formula, symmetry, case, lab value, theory, remark, result
K2Nb3Br9, "C2/m, No. 12", -, -, HSE06, -, theoretical energy gap 1.6 eV
DyAlGe, Cmcm, -, -, "phonons alone in PBEsol, at 300 K", -, electronic mean free path ℓ at T = 300 K 11.7 nm
Sb2S3, "Pnma, No. 62", -, -, strained cells' stresses (r2SCAN+rVV10), -, longitudinal elastic modulus (AMSET input) 51 GPa
ordered Sr0.75Ca0.25O, "Cmmm, No. 65", -, -, r2SCAN, -, net magnetization 0.0 Bohr magnetons per atom
PbBiO2Br, "I4mm, No. 107", -, -, r2SCAN+rVV10, -, E_f -1.4 eV atom⁻¹
CdSnP2 chalcopyrite, -, -, "thermal conductivity = 14 W/(m K) (chalcopyrite, 300 K)", Boltzmann equation in r2SCAN+rVV10, -, "relative coherence contribution to the lattice thermal conductivity at 300 K (BTE, r2SCAN) 0.60 %; κL anisotropy (max/min) at 300 K from the r²SCAN phonon BTE 1.02; lattice thermal conductivity along the least conductive direction at 300 K (BTE, r2SCAN) 16.73 W/(m·K); mean phonon Γ/ω at 300 K (r2SCAN BTE) 0.48 %; direction-averaged lattice contribution to the thermal conductivity at 300 K from Boltzmann transport theory at the r2SCAN level 16.83 W/(m·K)"
Cu8As, "I4/mmm, No. 139", -, -, r2SCAN, -, bulk modulus B 150 GPa
Hf3InO (130) surface, "Cmcm, No. 63", -, -, r2SCAN, -, surface formation energy 1.6 J/m^2
Sc3Al5O12, "Ia-3d, No. 230", -, -, PBE0, -, theoretical energy gap 6.7 eV
Sc4GaS3, "R-3m, No. 166", spin-orbit: if heavy, -, r2SCAN, -, "logarithmic average phonon frequency ω_log 16.0 meV; intrinsic London penetration depth from r²SCAN, with any correction for spin-orbit coupling 65 nm; clean-limit coherence length (r2SCAN, with any SOC correction) 247 nm; relative spread of the superconducting gap over the Fermi surface (r2SCAN, with any SOC correction) 66 %; λ × mean-squared phonon energy from r2SCAN (SOC correction included, if any) 241 meV²"
LiSr2Tl3, "Cm, No. 8", -, -, r2SCAN, -, calculated density 7.32 g/cm³; energy relative to competing phases 17 meV per atom; cohesive energy Ec 2.33 eV atom⁻¹; DOS at EF 0.54 per eV per atom
Zr3HgO (130) surface, "Cmcm, No. 63", -, -, r2SCAN+rVV10, -, electron work function 3.8 eV
BaAgBiSe3, "Cmcm, No. 63", -, -, HSE06, -, volume per atom 28 Å³ per atom
CuGeON, "Pmc21, No. 26", -, -, HSE06, -, net magnetization 0.0 Bohr magnetons per atom
Rb2CrO3, "C2/c, No. 15", -, -, r2SCAN+U, -, calculated density 4.41 g/cm³; energy relative to competing phases 12 meV per atom
Sr3Al2O6, "I4/mmm, No. 139", -, -, Boltzmann equation in r2SCAN, -, "relative coherence contribution to the lattice thermal conductivity at 300 K (BTE, r2SCAN) 5.47 %; r2SCAN anisotropy ratio (max/min) of the lattice thermal conductivity κL at 300 K 1.62; minimum over directions of the r2SCAN lattice thermal conductivity (LTC) at 300 K 6.32 W/(m·K); mean relative phonon linewidth at 300 K (r2SCAN) 1.8 %; direction-averaged lattice contribution to the thermal conductivity at 300 K from Boltzmann transport theory at the r2SCAN level 8.93 W/(m·K)"
MnVO4, "Imma, No. 74", -, -, HSE06, without scattering by spins, "HSE06 lattice thermal conductivity in the a direction at 300 K from the phonon BTE 13.38 W/(m·K); lattice thermal conductivity along the b axis at 300 K from the Boltzmann transport equation with HSE06 8.93 W/(m·K); κL,c (300 K, BTE, HSE06) 2.67 W/(m·K); average lattice thermal conductivity without isotope scattering at 300 K from the Boltzmann transport equation using HSE06 8.33 W/(m·K); κL along the highest-κL direction (BTE, HSE06, 300 K) 13.38 W/(m·K)"
Ag2CdSiTe4, "I-42m, No. 121", -, -, r2SCAN+rVV10, -, "aa component of the lattice thermal conductivity tensor at 300 K (BTE with r2SCAN force constants) 0.81 W/(m·K); b-axis lattice thermal conductivity at 300 K from the Boltzmann transport equation with r2SCAN 0.81 W/(m·K); lattice thermal conductivity κL in the c direction at 300 K from the phonon BTE with the r2SCAN functional 0.63 W/(m·K); Λ50 at 300 K (phonon BTE, r2SCAN) 14.8 nm; average LTC at 300 K excluding isotope scattering, from r2SCAN Boltzmann transport calculations 0.76 W/(m·K); four-phonon contribution to the total scattering rate of heat-carrying phonons at 300 K (BTE, r2SCAN) 32.0 %"
KAg2TaSe4, Ama2, -, -, HSE06, -, theoretical minimum vertical gap between the valence and conduction bands 2.44 eV
Ag3FeV2O8, "C2/c, No. 15", -, -, HSE06, -, theoretical minimum vertical gap between the valence and conduction bands 2.88 eV
Bi2In2Se5 (0001) surface, "P-3m1, No. 164", -, -, r2SCAN+rVV10, -, surface formation energy 0.1 J/m^2
Hf(CN2)2, Pbcn, -, -, "a calculation of effective masses (r2SCAN on HSE06's structure, without spin-orbit coupling)", -, energy of the lowest opposite-spin conduction state above the conduction band minimum 0.00 eV; CB to CB+1 separation ΔE at the CBM k-point 0.46 eV; smallest energy separation to the next band among states near the valence band maximum 0.06 eV; effective hole mass mh* along the direction of smallest mass 0.65 m₀; effective hole mass mh* along the direction of largest mass 6.41 m₀; splitting between the spin-up and spin-down valence band maxima 0.00 eV
Ga(IO3)3, "P63, No. 173", -, -, r2SCAN, -, E_f -0.6 eV atom⁻¹
CaCu2O4, I41/a, -, -, HSE06, -, "HSE06 lattice thermal conductivity in the a direction at 300 K from the phonon BTE 12.82 W/(m·K); lattice thermal conductivity along the b axis at 300 K from the Boltzmann transport equation with HSE06 12.82 W/(m·K); κL,c (300 K, BTE, HSE06) 18.72 W/(m·K); MFP below which phonons contribute 50% of κ_lat at 300 K (HSE06, BTE) 54.4 nm; average lattice thermal conductivity without isotope scattering at 300 K from the Boltzmann transport equation using HSE06 14.96 W/(m·K); four-phonon scattering rate normalized to the total rate for heat-carrying phonons at 300 K (BTE at the HSE06 level) 3.9 %"
SrZn2As2, "P-3m1, No. 164", -, -, HSE06, -, theoretical minimum vertical gap between the valence and conduction bands 1.19 eV
AgNi2TeO6, "P1, No. 1", -, -, HSE06, "without scattering by spins, k-mesh untested", "HSE06 lattice thermal conductivity in the a direction at 300 K from the phonon BTE 6.86 W/(m·K); lattice thermal conductivity along the b axis at 300 K from the Boltzmann transport equation with HSE06 5.71 W/(m·K); κL,c (300 K, BTE, HSE06) 5.88 W/(m·K); average lattice thermal conductivity without isotope scattering at 300 K from the Boltzmann transport equation using HSE06 5.71 W/(m·K); κL along the highest-κL direction (BTE, HSE06, 300 K) 6.96 W/(m·K)"
Dy4SnTe3, "I4/mmm, No. 139", -, -, r2SCAN+rVV10, -, ratio of the two largest principal plasma energies (smaller/larger) 1; solar absorptance αs (flat surface) 58 %; daylight transmittance at a film thickness of 10 nm 44 %; −ε1/ε2 at 1064 nm 0.59; spectral reflectance at 1064 nm 51 %; difference in reflectivity between polarization directions at a wavelength of 1064 nm 1 points
Sr3Al2As4, C2/c, -, -, Boltzmann equation in r2SCAN, -, "relative coherence contribution to the lattice thermal conductivity at 300 K (BTE, r2SCAN) 9.55 %; κL anisotropy (max/min) at 300 K from the r²SCAN phonon BTE 1.31; lattice thermal conductivity along the least conductive direction at 300 K (BTE, r2SCAN) 1.48 W/(m·K); mean phonon Γ/ω at 300 K (r2SCAN BTE) 1.44 %; r2SCAN direction-averaged lattice thermal conductivity κL at 300 K 1.78 W/(m·K)"
CaNi5Si2, "Immm, No. 71", -, -, r2SCAN, -, volume per atom 13 Å³ per atom
Sb2Se, "P-3m1, No. 164", -, -, HSE06 with spin-orbit coupling, -, "E_inv (HSE06, negative for inverted bands) -1.08 eV; topological energy gap from the HSE06 hybrid functional 0.00 eV"
PbAl4O7, "C2/c, No. 15", -, -, r2SCAN, -, E_f -2.9 eV atom⁻¹
YPd2B2C, "I4/mmm, No. 139", -, -, r2SCAN, -, E_f -0.6 eV atom⁻¹